Computed values

transition-state theory on r2SCAN+rVV10 run on non-crystalline Si2N2O, reaction Si-N + HCl → Si-Cl + H-N of one molecule with one Si-N bond, cleavage of one 1.72 Å bond selected for a low-lying TS, attacked Si coordinated to 1 O and 3 N, departing N to 3 Si at 87° and 122° relative to the cleaved bond (remark: not checked against measurements; a learned potential made the glass; the highest of 2 saddles; the attacked bond doesn't fully break; no tunnelling or back reaction) finished: log10 of the pre-exponential factor in s⁻¹ at 25 °C, including the zero-point contribution = 13.8, log10(k/s⁻¹) at 400 °C, with the molecule already next to the bond = 12.4, log10(r/s⁻¹) for the per-bond rate r at 400 °C and an equilibrium gas pressure of 1 bar = 2.5, log10 of the pre-exponential factor in s⁻¹ at 400 °C, including the zero-point contribution = 13.2, log10(k/s⁻¹) at 900 °C, with the molecule already next to the bond = 12.6, log10(r/s⁻¹) for the per-bond rate r at 900 °C and an equilibrium gas pressure of 1 bar = 3.8
transition-state theory on r2SCAN+rVV10 run on non-crystalline GeSe, reaction Ge-Ge + HCl → Ge-Cl + H-Ge of one molecule with one Ge-Ge bond, reacting bond 2.58 Å long, chosen for a low transition-state energy, attacked atom Ge bonded to 3 Se and 1 Ge, leaving atom Ge bonded to 1 Se and 2 Ge, angles 93° and 97° to the bond (remark: not checked against measurements; a learned potential made the glass; the attacked bond doesn't fully break; no tunnelling or back reaction) finished: log10 of the pre-exponential factor in s⁻¹ at 25 °C, including the zero-point contribution = 13.3, log10(k/s⁻¹) at 400 °C, with the molecule already next to the bond = 9.2, log10(r/s⁻¹) for the per-bond rate r at 400 °C and an equilibrium gas pressure of 1 bar = -0.7, log10 of the pre-exponential factor in s⁻¹ at 400 °C, including the zero-point contribution = 13.1, log10(k/s⁻¹) at 900 °C, with the molecule already next to the bond = 10.8, log10(r/s⁻¹) for the per-bond rate r at 900 °C and an equilibrium gas pressure of 1 bar = 2.1
transition-state theory on r2SCAN+rVV10 run on non-crystalline ZrSiO4, reaction Zr-O + NH3 → Zr-NH2 + H-O of one molecule with one Zr-O bond, one bond selected for low ETS, r = 1.98 Å, CN(attacked Zr) = 6 O, CN(leaving O) = 2 Zr, θ(Zr–O–Zr) = 103° (remark: not checked against measurements; a learned potential made the glass; other bonds change too; the attacked bond doesn't fully break; no tunnelling or back reaction) finished: log10 of the pre-exponential factor in s⁻¹ at 25 °C, including the zero-point contribution = 14.9, log10 of the pre-exponential factor in s⁻¹ at 400 °C, including the zero-point contribution = 13.6, log10 of the pre-exponential factor in s⁻¹ at 900 °C, including the zero-point contribution = 13.3
transition-state theory on r2SCAN+rVV10 run on H-containing amorphous SiOCN (11 at.% H, simulated as Si40O40N18C10H14), reaction Si-O + CH3OH → Si-OCH3 + H-O of one molecule with one Si-O bond, single typical site: bond length 1.62 Å, Si under attack with 2 O and 2 N neighbors, departing O with 2 Si neighbors and a bond angle of 130° (remark: not checked against measurements; the glass is a bond-switching model; no tunnelling or back reaction) finished: log10 of the pre-exponential factor in s⁻¹ at 900 °C, including the zero-point contribution = 12.9
transition-state theory on r2SCAN+rVV10 run on carbon-doped oxide (SiCOH) with one CH3 for every three Si (amorphous Si30C10O55H30 model), reaction Si-O + HBr → Si-Br + H-O of one molecule with one Si-O bond, one bond selected for low ETS, r = 1.62 Å, CN(attacked Si) = 4 O, CN(leaving O) = 2 Si, θ(Si–O–Si) = 122° (remark: not checked against measurements; the glass is a bond-switching model; rough, as the saddle's unstable mode wasn't resolved; the attacked bond doesn't fully break; no tunnelling or back reaction) finished: log10 of the pre-exponential factor in s⁻¹ at 900 °C, including the zero-point contribution = 11.4
transition-state theory on r2SCAN+rVV10 run on organosilica glass (SiCOH) with equimolar CH3 and Si (model composition Si22C22O33H66), reaction Si-CH3 + CH3OH → Si-OCH3 + CH4 of one molecule with one Si-CH3 bond, one site picked for a low-lying TS, d(Si–C) = 1.84 Å, attacked Si bound to 3 O + 1 C, leaving C to 3 H + 1 Si, ∠Si–C–X = 111°, 111°, 112° (remark: not checked against measurements; the glass is a bond-switching model; no tunnelling or back reaction) finished: log10 of the pre-exponential factor in s⁻¹ at 900 °C, including the zero-point contribution = 12.3